DFT results

## tetragonal Mg2SnSiN4 (I-42m, no. 121)
DFT (r2SCAN) results
a-axis length: 4.511 Å
cell length c: 9.483 Å

## monoclinic KLaGeS4 (P21, no. 4), neutral Ge on the S site (GeS) (site 3 of 4), 28-atom cell, chemical potentials of the pure elements
mBEEF results
remark: doubtful: it includes the strain energy of another functional's geometry
energy of formation: 4.15 eV

## CuAl2-type Ta2Ni
DFT (r2SCAN) results
DOS within ~0.4 eV of EF: 0.833 states/eV per atom
polycrystalline shear modulus in the Voigt-Reuss-Hill approximation: 98.97 GPa
Hill Young's modulus EH: 259.9 GPa
c11: 358.3 GPa
c12: 197.8 GPa
c13: 140.1 GPa

## monoclinic AlNbO4(110), film thickness 10.7 Å
DFT (LDA) results
EA: 3.99 eV